Computed values

* gaseous ReMe4, name: tetramethylrhenium: PBE0-D3(BJ)//ωB97X-D3(BJ) (remark: not checked against measurements) adiabatic IE 6.03 eV, EA (vertical) 0.38 eV, electron affinity (adiabatic) 0.58 eV, vertical electron detachment energy of the anion 0.80 eV
* gaseous Sc(NH2), name: amidoscandium: r²SCAN-D4//ωB97X-D3(BJ) (remark: not checked against measurements) adiabatic IE 5.87 eV, EA (vertical) 0.42 eV, electron affinity (adiabatic) 0.49 eV, vertical electron detachment energy of the anion 0.60 eV
* gaseous ZnCl2(AsH3), name: (arsine)dichlorozinc: r²SCAN-D4//ωB97X-D3(BJ) (remark: not checked against measurements; DFT may falsely share the charge between the ion's pieces) adiabatic ionization potential (cation consists of loosely bound fragments) 9.36 eV
* gaseous GeF2I2, name: difluorodiiodogermane: ωB97M-V//ωB97X-D3(BJ) (remark: not checked against measurements) adiabatic IE 10.08 eV, electron affinity (adiabatic) 2.41 eV
* gaseous Ni(NH2), name: amidonickel: r²SCAN-D4//ωB97X-D3(BJ) (remark: not checked against measurements; the double hybrid and the other functionals disagree) adiabatic IE 7.58 eV
* gaseous B(NH2)3, name: triaminoborane: r²SCAN-D4//ωB97X-D3(BJ) (remark: not checked against measurements) adiabatic IE 8.57 eV
* gaseous CuF(NH2), name: amidofluorocopper: PBE0-D3(BJ)//ωB97X-D3(BJ) (remark: not checked against measurements; a ground state's spin is unsure) adiabatic IE 9.82 eV
* gaseous EtCp, name: ethylcyclopentadienyl radical: CCSD(T)//ωB97X-D3(BJ) (remark: a ground state's spin is unsure) adiabatic IE 8.01 eV
* gaseous Ti(vinyl)Cl3, name: trichloro(vinyl)titanium: ωB97M-V//ωB97X-D3(BJ) (remark: not checked against measurements; unsure, as CCSD(T) disagrees) first adiabatic ionization energy (cation relaxes to a rearranged structure) 8.77 eV
* gaseous GeF3Cl, name: chlorotrifluorogermane: PBE0-D3(BJ)//ωB97X-D3(BJ) (remark: not checked against measurements) adiabatic IE 12.60 eV, EA (vertical) 0.35 eV, electron affinity (adiabatic) 1.74 eV, vertical electron detachment energy of the anion 3.73 eV
* gaseous ZrCl2(OSiMe3), name: dichloro(trimethylsiloxo)zirconium: ωB97M-V//ωB97X-D3(BJ) (remark: not checked against measurements) first adiabatic ionization energy (cation relaxes to a rearranged structure) 6.68 eV
* gaseous SiMe2(OPh), name: dimethyl(phenoxo)silicon: ωB97M-V//ωB97X-D3(BJ) (remark: not checked against measurements) adiabatic IE 5.89 eV
* gaseous GeHI3, name: triiodogermane: ωB97M-V//ωB97X-D3(BJ) (remark: not checked against measurements) first adiabatic ionization energy (cation relaxes to a rearranged structure) 9.18 eV, electron affinity (adiabatic) 2.13 eV
* gaseous CHCCC: ωB97M-V//ωB97X-D3(BJ) (remark: not checked against measurements) adiabatic IE 9.91 eV
* gaseous AsH2Cl, name: chloroarsine: B2GP-PLYP-D3(BJ)//ωB97X-D3(BJ) (remark: not checked against measurements) adiabatic IE 9.78 eV, electron affinity (adiabatic) 0.85 eV, vertical electron detachment energy of the anion 2.27 eV
* gaseous BF(NH2)2, name: diaminofluoroborane: B2GP-PLYP-D3(BJ)//ωB97X-D3(BJ) (remark: not checked against measurements) adiabatic IE 9.64 eV
* gaseous Ru(MeCp)2, name: bis(methylcyclopentadienyl)ruthenium: B2GP-PLYP-D3(BJ)//ωB97X-D3(BJ) (remark: not checked against measurements) adiabatic IE 7.07 eV
* gaseous tBuBr, name: tert-butyl bromide: B2GP-PLYP-D3(BJ)//ωB97X-D3(BJ) (remark: not checked against measurements) adiabatic ionization potential (cation consists of loosely bound fragments) 9.45 eV, AEA (anion consists of loosely bound fragments) 0.61 eV
* gaseous SbH(OMe), name: hydrido(methoxo)antimony: ωB97M-V//ωB97X-D3(BJ) (remark: not checked against measurements) adiabatic IE 7.72 eV
* gaseous CBrI2, name: bromodiiodomethyl radical: r²SCAN-D4//ωB97X-D3(BJ) adiabatic IE 7.53 eV
* gaseous O2CH, name: the neutral radical of the formato ligand: ωB97M-V//ωB97X-D3(BJ) (remark: not checked against measurements) first adiabatic ionization energy (cation relaxes to a rearranged structure) 7.45 eV, EA (vertical) 3.21 eV, vertical electron detachment energy of the anion 3.79 eV
* gaseous SeH(iPr), name: hydrido(isopropyl)selenium: CCSD(T)//ωB97X-D3(BJ) (remark: not checked against measurements) adiabatic IE 8.69 eV
* gaseous Re(OH)2, name: dihydroxorhenium: CCSD(T)//ωB97X-D3(BJ) (remark: not checked against measurements; a ground state's spin is unsure) adiabatic IE 7.60 eV, EA (vertical) 0.61 eV
* gaseous TiClBr2, name: dibromochlorotitanium: PBE0-D3(BJ)//ωB97X-D3(BJ) (remark: not checked against measurements) adiabatic IE 8.78 eV, EA (vertical) 1.82 eV, electron affinity (adiabatic) 2.20 eV, vertical electron detachment energy of the anion 2.62 eV
* gaseous GeCl3(OEt), name: trichloro(ethoxy)germane: r²SCAN-D4//ωB97X-D3(BJ) (remark: not checked against measurements; the ion is at best metastable) adiabatic IE 9.81 eV
* gaseous MoH(CO)2, name: dicarbonylhydridomolybdenum: B2GP-PLYP-D3(BJ)//ωB97X-D3(BJ) (remark: not checked against measurements; a ground state's spin is unsure) adiabatic IE 7.63 eV, electron affinity (adiabatic) 1.66 eV, vertical electron detachment energy of the anion 2.86 eV
* gaseous GeH(SiH3), name: hydrido(silyl)germanium: B2GP-PLYP-D3(BJ)//ωB97X-D3(BJ) (remark: not checked against measurements) first adiabatic ionization energy (cation relaxes to a rearranged structure) 7.94 eV, EA (vertical) 1.41 eV, electron affinity (adiabatic) 1.53 eV, vertical electron detachment energy of the anion 1.61 eV
* gaseous WH3, name: tungsten trihydride: ωB97M-V//ωB97X-D3(BJ) (remark: not checked against measurements; a ground state's spin is unsure) first adiabatic ionization energy (cation relaxes to a rearranged structure) 8.62 eV
* gaseous GeF2Br2, name: dibromodifluorogermane: CCSD(T)//ωB97X-D3(BJ) (remark: not checked against measurements) adiabatic IE 11.22 eV, EA (vertical) 0.62 eV, electron affinity (adiabatic) 1.98 eV, vertical electron detachment energy of the anion 3.51 eV
* gaseous CH2FCN, name: fluoroacetonitrile: r²SCAN-D4//ωB97X-D3(BJ) adiabatic IE 11.94 eV
* gaseous ZnMe(SMe2), name: (dimethyl sulfide)(methyl)zinc: ωB97M-V//ωB97X-D3(BJ) (remark: not checked against measurements) adiabatic IE 4.96 eV
* gaseous ZrI4, name: zirconium tetraiodide: r²SCAN-D4//ωB97X-D3(BJ) (remark: not checked against measurements) adiabatic IE 9.14 eV, electron affinity (adiabatic) 2.01 eV